DFT results

compound	space group	system	method	substitutional energy [eV]
L21 AlCo2Nb	-	Sb_Nb defect, 1-in-8 replacement	MACE-MPA-0 (machine-learned potential)	1.4
GaIn2P3	P2_1, No. 4	Al_Ga defect, 1-in-4 replacement	DFT (PBEsol)	-0.4